Simulation summary

| compound | method | remark | result |
|---|---|---|---|
| cubic C(110)/orthorhombic Si2CN4(100) | r²SCAN+rVV10 | - | d_min (film–substrate) 1.38 Å |
| F-43m InSb(110) on P-3m1 ZrSe2(0001) | r²SCAN+rVV10 with HSE06 band edges | - | valence-band edge of InSb above that of ZrSe2 0.78 eV; conduction-band edge of InSb above that of ZrSe2 0.03 eV |
| P42/nmc HfO2(001), distorted by relaxation, on Im-3m W(100) | r²SCAN+rVV10 | this method missed its lab check | optical dielectric constant of the film along the surface normal 4.59 |
| hexagonal CaAgAs(0001)/orthorhombic Sr2PdO3(001) | r²SCAN+rVV10 | - | ideal work of separation 0.63 J/m^2; d_min (film–substrate) 2.27 Å; interface dipole 0.40 eV |
| SrZrO3/KTaO3 on KTaO3(001) | a dielectric-dependent hybrid + SOC | this method failed a lab check: barrier for electrons | conduction-band edge of KTaO3 above that of SrZrO3 -1.910 eV |
| R-3m RbErO2(10-14) on P2/c InNbO4(110) | r²SCAN+rVV10 | - | ideal work of separation 1.27 J/m^2; d_min (film–substrate) 2.06 Å; interface dipole -2.10 eV |
| tetragonal AlInAs2(100) [zincblende (110)]/tetragonal AlInP2(112) [zincblende (110)] heterojunction, coincidence cell 4 | HSE06 | not checked against measurements | valence-band edge of AlInAs2 above that of AlInP2 0.56 eV; conduction-band edge of AlInAs2 above that of AlInP2 -0.21 eV |
| orthorhombic Sr3GeO(100)/cubic ZrO2(110) heterojunction | r²SCAN+rVV10 with HSE06 band edges | - | valence-band edge of Sr3GeO above that of ZrO2 4.09 eV; conduction-band edge of Sr3GeO above that of ZrO2 -0.25 eV |
| cubic Co2MnSi(211)/tetragonal CdAs2(100) | r²SCAN+rVV10 | - | d_min (film–substrate) 2.27 Å; interface dipole -0.08 eV |
| β-TeO3(01-12)/t-ZrO2(001) | r²SCAN+rVV10 | - | ideal work of separation 2.52 J/m^2; d_min (film–substrate) 1.90 Å; interface dipole 1.55 eV |
| Al(111) coating on TiO2(101) (anatase type) | r²SCAN+rVV10 | - | interfacial distance 1.97 Å |
| PbHf0.75Ti0.25O3/Ca0.5Pb0.5Sn0.5Ti0.5O3 on Ca0.5Pb0.5Sn0.5Ti0.5O3(001) | a dielectric-dependent hybrid + SOC | - | valence-band edge of PbHf0.75Ti0.25O3 above that of Ca0.5Pb0.5Sn0.5Ti0.5O3 -0.169 eV; computed E_g(PbHf0.75Ti0.25O3) 2.854 eV; computed E_g(Ca0.5Pb0.5Sn0.5Ti0.5O3) 3.414 eV |
| C2/m Ni3Sn4(001) on C2/m Gd3BiO3(100) | r²SCAN+rVV10 with HSE06 band edges | this method failed a lab check: a barrier's change between two metals on one substrate; 4f levels left out | n-type barrier height 0.93 eV; p-type barrier height -0.31 eV |
| Im-3m Mo(100) on Pca21 PtGeSe(010) | r²SCAN+rVV10 | - | d_min (film–substrate) 2.53 Å; interface dipole -0.99 eV |
| Ta(110) on ThO2(111) (fluorite structure) | r²SCAN+rVV10 | this method failed a lab check: a work of adhesion's change between two substrates | ideal work of separation 1.57 J/m^2; metal–substrate work of adhesion W_a (not exceeding 2σ_metal) 1.57 J/m^2; Young–Dupré contact angle 117 degrees |
| MoSeTe/WTeSe vdW heterojunction | HSE06 with r²SCAN's spin-orbit shift | - | computed E_g(WTeSe) 1.493 eV; computed E_g(MoSeTe) 1.592 eV |